crystal  system  functional  remark  energy required for removal at the least strongly held site found, any ligands being taken from the surface [eV]
(2×1) O/Mo(110) surface (1/2 ML O in 3-fold hollows) with an additional 3.6 adsorbed F per nm²  removal of one surface atom as MoOF4(g), 1.12 nm² cell  r2SCAN+rVV10  not checked against measurements; an upper bound  7.70
initially bare MgO(100), after adsorbing 5.7 HF per nm²  removal of one surface atom as H2O(g), 1.41 nm² cell  r2SCAN+rVV10  not checked against measurements; a rebuilt layer, which a real surface needn't reach; an upper bound  3.88
bare buckled-dimer Si(100), p(2×2) cell, following HCl adsorption to 6.8 × 10¹⁴ molecules cm⁻²  removal of one surface atom as SiCl2(g), 1.18 nm² cell  HSE06//r2SCAN+rVV10  not checked against measurements; a rebuilt layer, which a real surface needn't reach; an upper bound  1.49
restructured bare (010) surface of β-Ga$_2$O$_3$ following adsorption of 15.3 molecules of HF per square nanometer  removal of one surface atom as H2O(g), 1.37 nm² cell  HSE06//r2SCAN+rVV10  not checked against measurements; a rebuilt layer, which a real surface needn't reach; an upper bound  0.66
initially clean AlN(10$\bar{1}$0) after adsorption of 4.3 Cl atoms per nm²  removal of one surface atom as AlCl3(g), 0.93 nm² cell  HSE06//r2SCAN+rVV10  not checked against measurements; a rebuilt layer, which a real surface needn't reach; an upper bound  6.38
initially bare m-HfO$_2$($\bar{1}$11) after adsorption of 5.3 HBr/nm²  removal of one surface atom as H2O(g), 1.31 nm² cell  r2SCAN+rVV10  not checked against measurements; a rebuilt layer, which a real surface needn't reach; an upper bound  1.46
(10$\bar{1}$0)-oriented β-phase Si$_3$N$_4$ with 3 F in place of each of 3.0 N atoms per nm² of its originally bare surface  removal of one surface atom as SiF4(g), 1.32 nm² cell  RPBE//r2SCAN+rVV10  not checked against measurements; a rebuilt layer, which a real surface needn't reach; an upper bound  4.71
initially clean RuAl(110) after adsorption of 8.0 O atoms per nm²  removal of one surface atom as AlO(g), 1.00 nm² cell  rev-vdW-DF2//r2SCAN+rVV10  not checked against measurements; a rebuilt layer, which a real surface needn't reach; an upper bound; r2SCAN+rVV10's magnetism here may be an artefact  7.51
initially clean NiAl(110) after adsorption of 8.7 Cl atoms per nm²  removal of one surface atom as AlCl3(g), 0.92 nm² cell  RPBE//r2SCAN+rVV10  not checked against measurements; an upper bound  0.86
clean Rh(100) surface after uptake of 7.0 O atoms/nm²  removal of one surface atom as RhO2(g), 1.15 nm² cell  rev-vdW-DF2//r2SCAN+rVV10  not checked against measurements; an upper bound  6.25
clean Al(111) surface after uptake of 14.5 S atoms/nm²  removal of one surface atom as Al(g), 0.83 nm² cell  r2SCAN+rVV10  not checked against measurements; a rebuilt layer, which a real surface needn't reach; an upper bound  3.90
fluorinated monoclinic ZrO$_2$(001) carrying 7.5 μ-F per nm², after 1.9 HF per nm² have adsorbed  removal of one surface atom as H2O(g), 1.07 nm² cell  rev-vdW-DF2//r2SCAN+rVV10  not checked against measurements; an upper bound  1.56
clean Cu(110) surface after uptake of 16.7 O atoms/nm²  removal of one surface atom as CuO(g), 0.72 nm² cell  r2SCAN+rVV10  not checked against measurements; a rebuilt layer, which a real surface needn't reach; an upper bound; r2SCAN+rVV10's magnetism here may be an artefact  5.69
Si0.5Ge0.5(100)-(2×1), with one H on each dimer atom, after adsorbing 13.1 O per nm²  removal of one surface atom as GeO(g), 1.23 nm² cell  rev-vdW-DF2//r2SCAN+rVV10  not checked against measurements; a rebuilt layer, which a real surface needn't reach; an upper bound; one random arrangement of the alloy  3.41
4H-SiC(0001), with one OH on each top Si atom, after replacing 3.1 OH per nm² by F  removal of one surface atom as SiF(g), 0.98 nm² cell  RPBE//r2SCAN+rVV10  not checked against measurements; an upper bound; on the hexagonally stacked one of this polytype's two terraces; the starting surface has a lower form  8.37
initially clean TiN(100) after adsorption of 16.8 Cl atoms per nm²  removal of one surface atom as TiCl4(g), 0.71 nm² cell  rev-vdW-DF2//r2SCAN+rVV10  not checked against measurements; a rebuilt layer, which a real surface needn't reach; an upper bound; the slab may be too thin  0.38
initially bare a-InGaZnO$_4$ with 12.0 HCl adsorbed per nm²  removal of one surface atom as H2O(g), 1.16 nm² cell  HSE06//r2SCAN+rVV10  not checked against measurements; a rebuilt layer, which a real surface needn't reach; an upper bound; one patch of a glass that a learned potential made  1.16
clean Ir(111) surface after uptake of 1.3 Br atoms/nm²  removal of one surface atom as Ir(g), 0.76 nm² cell  rev-vdW-DF2//r2SCAN+rVV10  not checked against measurements; an upper bound  8.97
F adsorbed on clean diamond C(100)-2×1 with unbuckled dimers, 15.8 atoms/nm²  removal of one surface atom as CF2(g), 1.01 nm² cell  rev-vdW-DF2//r2SCAN+rVV10  not checked against measurements; an upper bound; r2SCAN+rVV10's magnetism here may be an artefact  7.35
H-passivated Ge(111) (one H per top Ge atom) in which 2.4 H/nm² have been swapped for I  removal of one surface atom as GeI2(g), 1.25 nm² cell  rev-vdW-DF2//r2SCAN+rVV10  not checked against measurements; an upper bound  4.45
initially bare InP(110), after adsorbing 16.3 H per nm²  removal of one surface atom as InH3(g), 1.47 nm² cell  r2SCAN+rVV10  not checked against measurements; a rebuilt layer, which a real surface needn't reach; an upper bound  3.25
(010) face of orthorhombic NiSi (Pnma, b shortest), initially bare, with hydrogen adsorbed at an areal density of 28.3 atoms nm⁻²  removal of one surface atom as Ni(g), 1.13 nm² cell  rev-vdW-DF2//r2SCAN+rVV10  not checked against measurements; a rebuilt layer, which a real surface needn't reach; an upper bound; the starting surface has a lower form  5.53
wurtzite-phase ZnO(0001), hydroxylated at 5.6 bridging OH per nm², with a subsequently adsorbed load of 5.5 HCl per nm²  removal of one surface atom as ZnCl2(g), 1.08 nm² cell  r2SCAN+rVV10  not checked against measurements; a rebuilt layer, which a real surface needn't reach; an upper bound; the polar slab has an unscreened field  3.98
clean Ni(100) surface after uptake of 12.5 N atoms/nm²  removal of one surface atom as Ni(g), 0.96 nm² cell  rev-vdW-DF2//r2SCAN+rVV10  not checked against measurements; a lower structure may exist; a rebuilt layer, which a real surface needn't reach; an upper bound; its electronic state is in doubt; the slab may be too thin  5.81